Computed values

- tetragonal YScOSe2 [P4/nmm, No. 129]: r2SCAN (remark: without LO-TO splitting) top zone-centre optical mode 532 1/cm